Calculated properties

Q: What does r2SCAN+rVV10 give for a free-standing (001) film of 6 cation layers cut from polar orthorhombic (Pca21) Hf0.5Zr0.5O2 (polar axis c, Hf and Zr in alternate planes, 1×2 cell, with 2 × (OH⁻ added on the positive face and H⁺ added on the negative face), doped with 2 Nd for Hf and 1 O vacancy per 53 Å² cell, dopants in the outermost cation layer at the polarization's positive face) (remark: not checked against measurements; includes a lasting rearrangement of the host)?
A: The E_sol, Nd from hexagonal Nd2O3, monoclinic HfO2 given off is -0.642 eV per Nd.